Simulation summary

| Compound | Space group | System | Method | Seebeck coefficient with 10¹⁹ electrons per cm³ at 300 K from the bands alone [μV/K] | Seebeck coefficient with 10¹⁹ holes per cm³ at 300 K from the bands alone [μV/K] |
|---|---|---|---|---|---|
| ZnGaBS4 | I-4 | temperature: 300, doping: 19 | a constant relaxation time in r2SCAN | -186 | 479 |